Calculated properties

Within HSE06, K2CuCl5 (I4mm) is found to have a calculated E_g (direct) of 1.11 eV.
Within r2SCANh, rhombohedral Mg4VO5 (R-3m, no. 166) is found to have a calculated E_g (direct) of 3.32 eV, a density of 4.06 g/cc and an energy relative to the most stable decomposition products of -4 meV atom⁻¹.
Within r2SCANh, monoclinic Be2Sn2As3P (C2, no. 5) is found to have a calculated E_g (direct) of 1.66 eV, a calculated E_g^SOC of 1.37 eV, a density of 4.94 g/cc and an energy relative to the most stable decomposition products of 4 meV atom⁻¹.
gamma-GeTe (Pnma) was studied in HSE06+D3, where its calculated E_g (direct) equals 0.73 eV, its density equals 6.13 g/cc and its energy relative to the most stable decomposition products equals 8 meV atom⁻¹. Experiment gives GeTe (R3m) a density of 6.2 g/cm³ (approximate).
monoclinic CaMg2Al2N4 (Cm, no. 8) was studied in HSE06, where its calculated E_g (direct) equals 3.52 eV, its density equals 3.08 g/cc and its energy relative to the most stable decomposition products equals 7 meV atom⁻¹.
rhombohedral Sr6BiAl(BO3)6 (R-3, no. 148) was studied in r2SCAN, where its calculated E_g (direct) equals 4.80 eV.
Within HSE06, Cs2SiSe2S (C2/m) is found to have a calculated E_g (direct) of 3.69 eV and a calculated E_g^SOC of 3.60 eV.
triclinic SrZnMn(PO4)2 (P-1, no. 2) was studied in r2SCAN+U, where its calculated E_g (direct) equals 3.85 eV and its calculated E_g^SOC equals 3.83 eV.